- tetragonal NbGaSr₃O₇ [I4mm], (001) plane strained biaxially by -2%: PBEsol volume 13.2 Å³/atom
- orthorhombic ordered Hf₀.₂Ti₀.₈N [Immm]: PBE density of states within about 0.2 eV of the Fermi level 0.418 states/eV per atom
- trigonal ordered Si₀.₅Ge₀.₅ [P3m1], -1% axial strain in the [11̄00] direction: LDA mean transverse strain 0.194 %
- tetragonal NbTiSr₂O₆ [P4/mmm], (001) plane strained biaxially by +1.5%: PBE density of states within about 0.2 eV of the Fermi level 0.217 states/eV per atom, energy relative to the unstrained cell 6.085 meV/atom, mean in-plane stress, positive in tension 5.105 GPa
- HfZr3Se8 [C2/m], -1.2% uniaxial strain along [100]: r²SCAN longest distance from Zr to its first shell of neighbours 2.965 Å, mean transverse strain 0.232 %
- CaRu2ZrO6 [R32]: PBE density 6.298 g/cm³, mean distance to the nearest neighbour 2.049 Å, lattice constant a 5.656 Å, lattice constant c 12.26 Å, mean distance from the Zr site to its 3 nearest neighbours 2.062 Å
- MgMn [Pm-3m]: SevenNet-0 (machine-learned potential) volume 17.2 Å³/atom
- tetragonal CuOsZr₂ [P4/mmm]: r²SCAN calculated band gap 0.00 eV